Computed values

| formula | system | theory | remark | E(separated products) − E(separated reactants) [eV] |
|---|---|---|---|---|
| near-interface Ge dangling bond with two Si and one Ge back-bonds at SiO₂ on strain-relaxed Si₀.₇₅Ge₀.₂₅(001) | 1.4 Å into the Si0.75Ge0.25 from interface 1, total charge 0, reaction: Ge• + H2 → Ge-H + H | RPBE | one path at one site in one model; the same calculation in HSE06 missed its lab check | 1.81 |